When Re on Hf's site in monoclinic HfO2 in P21/c (net spin 1 μB at charge +2 and 2 μB at charge +1) is calculated with r2SCAN meta-GGA (remark: such values missed their lab check), the lattice relaxation energy in charge state +2, starting from the relaxed structure of charge state +1 is 0.85 eV, the mean number of phonons emitted (Huang–Rhys factor) on relaxing in charge state +2 from the charge +1 geometry is 19, the effective mode energy in charge state +2, one-dimensional +2/+1 configuration coordinate is 36 meV, the lattice relaxation energy in charge state +1, starting from the relaxed structure of charge state +2 is 0.91 eV, the mean number of phonons emitted (Huang–Rhys factor) on relaxing in charge state +1 from the charge +2 geometry is 21 and the effective mode energy in charge state +1, one-dimensional +2/+1 configuration coordinate is 37 meV.